{"compound": "rhombohedral ScNbC2", "space_group": "R-3m", "method": "DFT-r2SCAN", "average volume per atom [Å3/atom]": 12}
{"compound": "rhombohedral Ca7Pb2Ge7F48", "space_group": "R3", "method": "DFT-r2SCAN", "average volume per atom [Å3/atom]": 16}
{"compound": "tetragonal Cs2NiAl4Si2", "space_group": "I4/mmm", "method": "DFT-PBEsol", "average volume per atom [Å3/atom]": 24}
{"compound": "Co2RuAl2Te", "space_group": "P4/nmm", "method": "DFT-r2SCAN", "average volume per atom [Å3/atom]": 17}
{"compound": "hexagonal LaB2", "space_group": "P6/mmm", "method": "DFT-r2SCAN", "average volume per atom [Å3/atom]": 14}
{"compound": "Ce16Cu2Zr3O40", "space_group": "I4/m", "method": "DFT-r2SCAN", "average volume per atom [Å3/atom]": 13}
{"compound": "Co2Ni3Pt9", "space_group": "P2/m", "method": "DFT-r2SCAN", "average volume per atom [Å3/atom]": 14}
{"compound": "Cu2SiO3", "space_group": "Immm", "system": "no spin", "method": "DFT-HSE06", "average volume per atom [Å3/atom]": 25}